Simulation summary

Zn₂HfSnO₆ (space group R3), [0001] axis strained uniaxially by -1.5%
functional: HSE06@PBE
calculated E_gap: 4.32 eV

Ga₂ScInO₆ (space group R3), biaxial ε∥ = -2%, (0001) plane
functional: hybrid DFT (HSE06)
calculated E_gap: 4.74 eV

SnSi₇ (space group P-43m)
functional: hybrid DFT (HSE06)
calculated E_gap: 0.87 eV

YHg (space group Pm-3m), +2% biaxial strain in (001), no Poisson relaxation
functional: DFT (r2SCAN)
calculated E_gap: 0.00 eV

CoAuGeSi (space group Pmn21)
functional: DFT (PBE)
calculated E_gap: 0.00 eV

Sc₃GaN₄ (space group Cmmm)
functional: GW (G₀W₀@PBEsol)
calculated E_gap: 1.42 eV

PbSnCl₄ (space group R-3m), -3.6% biaxial strain in (11-20), no Poisson relaxation
functional: PBE0@PBE
calculated E_gap: 4.44 eV

Bi2CoAlO6 (space group R3)
functional: hybrid DFT (HSE06)
calculated E_gap: 3.01 eV

HfSSe, 2D sheet
functional: DFT (PBE)
calculated E_gap: 0.85 eV

ScInN₂ (space group P4/mmm)
functional: r²SCAN0
calculated E_gap: 2.73 eV

ZrSnS₄, 2D sheet
functional: HSE03
calculated E_gap: 0.90 eV

RbKMnF₄ (space group I4mm)
functional: DFT (LDA)
calculated E_gap: 1.31 eV

Ga₃AsSb₂ (space group Cc), Cc configuration
functional: DFT (PBE)
remark: doubtful: the gap is so narrow that the bands may be crossed or inverted
calculated E_gap: 0.08 eV

LuGe₂ (space group Cmmm)
functional: DFT (PBEsol)
calculated E_gap: 0.00 eV
experiment: LuGe2 (ZrSi2 type, Cmcm): band gap 0 eV (a metal, no gap)

AgPdSi₂ (space group Cmcm)
functional: DFT (r2SCAN)
calculated E_gap: 0.00 eV

Ni₃Fe (space group C2/m), biaxial ε∥ = +1%, (001) plane
functional: DFT (r2SCAN)
calculated E_gap: 0.00 eV